{"formula": "gas-phase dissociative ionization e⁻ + Ni(CO)3(NMe3) → Ni(CO)2(NMe3)⁺ + CO + 2 e⁻", "xc": "PBE0-D3(BJ)//ωB97X-D3(BJ)", "remark": "not checked against measurements; the double hybrid and the other functionals disagree", "reaction threshold energy from thermochemistry at 0 K [eV]": 7.51}
{"formula": "Si-substituted InAs (F-43m, 3.12% Si occupancy on the As site, 5.6×10²⁰ cm⁻³)", "case": "without spin-orbit coupling, r2SCAN+rVV10 cell size and shape kept as before doping, periodically spaced neutral dopants", "xc": "DFT-r2SCAN", "remark": "not checked against measurements", "height of the valence-band maximum (VBM) above the Fermi energy [eV]": 0.173, "EC − EF [eV]": 0.309}
{"formula": "free-standing (100) film of 7 cation layers cut from body-centred tetragonal (P42/mnm) GaN", "case": "indices defined for lattice constants 5.5, 5.5, 3.2 Å, nothing adsorbed", "xc": "r2SCAN+rVV10", "remark": "not checked against measurements", "average bond length d_avg of surface N coordinated to 3 metal atoms [Å]": 1.85, "⟨q_Bader⟩ of surface N_3c [e]": -1.56, "average bond length d_avg of surface N coordinated to 4 metal atoms [Å]": 1.95, "⟨q_Bader⟩ of surface N_4c [e]": -1.61}
{"formula": "CH3CH2OH* → CH3CH2O* + H* on EtCp-precovered Ru(0001) (1.9 EtCp/nm²)", "case": "slab area 1.59 × 10⁻¹⁴ cm² per cell", "xc": "rev-vdW-DF2", "breaking O-H bond distance at the TS [Å]": 1.40, "rigid-slab imaginary frequency at the first-order saddle point, given as a positive number [cm-1]": 1147, "net QTAIM charge on the adsorbate in the transition state [e]": -0.40, "ΔZPE‡ (forward) [eV]": -0.23}
{"formula": "thermal ALD NiSi (substrate: NiSi(111), termination: Ni/Si, pulse order: Ni(iPr-dad)2, SiHCl3, H2)", "case": "doses: 10 Pa for 2 s then 100 Pa for 10 s then 100 Pa for 10 s, with 5 s purges, iPr-dad: 1,4-diisopropyl-1,4-diazabutadiene", "xc": "a mean-field microkinetic model on r2SCAN+rVV10//rev-vdW-DF2 (worse than guessing on published processes)", "remark": "this model missed its lab check; growth from the precursor alone may be false; the model has no sink for the precursor's carbon, so any that stays limits growth; some by-products' volatility is assumed; no growth of NiSi, with solid C favoured; that may be false, as this functional puts deposition too far uphill; not yet steady", "net growth per cycle of nickel at a deposition temperature of 300 °C [atoms/nm²]": 0.00, "net growth per cycle of silicon at a deposition temperature of 300 °C [atoms/nm²]": 0.00}
{"formula": "SnF4(001) slab", "case": "reaction Sn(py)2* + 4 F* → Sn vacancy + SnF4(py)2(g) (py = pyridine) at a top Sn atom (originally bonded to 6 F), periodic surface cell, 1.65 nm² in area", "xc": "ωB97M-V//r2SCAN+rVV10", "remark": "not checked against measurements; a state may be metastable", "etch product desorption energy [eV]": 4.31}
{"formula": "amorphous InGaZnO4 quenched at 270 K/ps", "case": "O atom (bonded to 1 In and 2 Ga; 2.28 Å from the defect) at interstitial H (charge -1; as H on metal; nearest metals Ga at 1.7 Å, Ga at 1.8 Å, Ga at 2.5 Å, In at 2.8 Å and Ga at 3.2 Å)", "xc": "HSE06 on r2SCAN geometries", "remark": "such values missed their lab check; a learned potential made the glass; usually not the lowest form at this charge; includes a lasting rearrangement of the glass", "¹⁷O quadrupole coupling C_Q (eQV_zz/h) [MHz]": 5.61}
{"formula": "hydroxylated monoclinic HfO2(-111), with 2.3 terminal OH and 2.3 bridging OH per nm²", "case": "reaction O-H* + SiH2(NEt2)2 → O-SiH2(NEt2)* + HNEt2 (first ligand exchange), 1.31 nm² cell", "xc": "HSE06-D3(BJ)//r2SCAN+rVV10", "remark": "r2SCAN+rVV10 missed its lab check on barriers; a barrierless path may exist; a higher saddle may lie on the way; a lower path may exist; the by-product is still bonded; the reference surface relaxed to a lower form", "backward barrier from the adsorbed products [eV]": 0.20}
{"formula": "amorphous InGaZnO_x (In/Ga/Zn molar ratio 1/2/1)", "case": "O atom (bonded to 2 In and 1 Ga; 3.58 Å from the defect) at interstitial H (charge -1; as H on metal; nearest metals Zn at 1.7 Å, Ga at 1.9 Å, Zn at 2.6 Å, Ga at 2.9 Å and In at 3.0 Å)", "xc": "DFT-r2SCAN", "remark": "such values missed their lab check; a learned potential made the glass; usually not the lowest form at this charge; includes a lasting rearrangement of the glass", "¹⁷O quadrupole coupling C_Q (eQV_zz/h) [MHz]": 5.33, "η (EFG)": 0.55}
{"formula": "H-saturated 4H-SiC(0001)", "case": "neutral Ge atom on Si's site, slab model with a 0.98 nm² lateral cell", "xc": "HSE06-D3(BJ)//r2SCAN+rVV10", "remark": "r2SCAN+rVV10 missed its lab check", "segregation energy from the fifth atomic layer to the top atomic layer (negative if favourable) [eV]": -0.21, "relative energy of the impurity in the third vs. the fifth atomic layer (negative if the third is more stable) [eV]": 0.02}
{"formula": "O at the Σ7 (321)/[-111] symmetric tilt GB in bcc Mo", "case": "solute coverage of one atom per 0.93 nm²", "xc": "DFT-PBEsol", "remark": "only its sign in r2SCAN was checked against measurements", "Rice-Wang strengthening energy per solute atom (positive = strengthening, negative = embrittling), solute left at its as-cleaved site [eV]": -1.42}
{"formula": "amorphous InGaZnO_x (In/Ga/Zn molar ratio 1/3/2)", "case": "Zn atom (bonded to 4 O at 1.92 to 2.08 Å), non-defective cell, melt-quench realization 1", "xc": "DFT-r2SCAN", "remark": "such values missed their lab check; a learned potential made the glass", "⁶⁷Zn quadrupole coupling constant (C_Q) [MHz]": 23.3, "η (EFG)": 0.41}
{"formula": "orthorhombic disilicon dinitride oxide (Si2N2O)", "sg": "Cmc21, no. 36", "case": "Ti(Si), charge -1, spin 1/2, about C1 symmetry, nucleus: Si with 1 O at 1.63 Å and 3 N at 1.67 to 1.74 Å, 3.23 Å from the atom with the most spin", "xc": "DD-PBE0 on HSE06 geometries", "Voronoi spin population of the atom [electrons]": 0.006}
{"formula": "dissociation of adsorbed H2 into 2 adsorbed H atoms on Rh(111) at an O precoverage of 9.9 nm⁻²", "case": "slab area 1.01 × 10⁻¹⁴ cm² per cell", "xc": "harmonic transition-state theory on r2SCAN+rVV10//rev-vdW-DF2", "remark": "the same calculation in rev-vdW-DF2 missed its lab check on clean surfaces' barriers; the layer rearranges into a higher form than its reference, and a lower one may exist; the search may have missed a lower arrangement of the layer; getting through the layer probably has a higher barrier; the slab's lower magnetic state isn't used", "log10(kf/s⁻¹) at 200 °C": 8.5, "log10(kf/s⁻¹) at 300 °C": 8.8, "log10(kf/s⁻¹) at 400 °C": 9.1, "log10 of the reverse rate coefficient in s⁻¹ per surface site at 300 °C, for unit coverages of the reacting species": 9.6, "log10 of the unblocked reaction probability per gas-surface encounter at 300 °C (no blocking by the layer)": -2.9}
{"formula": "polar orthorhombic (Pca21) ZrO2 with Ta on 6.25% of the cation sites and N on 3.12% of the anion sites", "case": "cell and ions relaxed to zero stress, single Zr30Ta2O62N2 SQS cell, single-domain state, 1 along the long axis, 3 along P measured from the fluorite phase", "xc": "DFT (LDA)", "remark": "not checked against measurements", "piezoelectric constant e33 [C/m2]": -1.68, "piezoelectric constant e31 [C/m2]": -1.36, "piezoelectric constant e32 [C/m2]": -1.75, "piezoelectric constant e15 [C/m2]": -0.24, "piezoelectric constant e24 [C/m2]": 0.82}
{"formula": "tetragonal Pd5InAs", "sg": "P4/mmm, no. 123", "case": "DFT-r2SCAN optimised crystal structure", "xc": "PBEsol + Boltzmann transport with a constant mean free path", "remark": "not checked against measurements", "transverse orbital magnetoresistance Δρ/ρ at Bλ = 100 T nm (averaged over three axes) [%]": 1.3, "transverse orbital magnetoresistance Δρ/ρ at Bλ = 1000 T nm (averaged over three axes) [%]": 42, "longitudinal orbital magnetoresistance Δρ/ρ at Bℓ = 100 T nm, averaged over three axes [%]": 0.28, "longitudinal orbital magnetoresistance Δρ/ρ at Bℓ = 1000 T nm, averaged over three axes [%]": 10}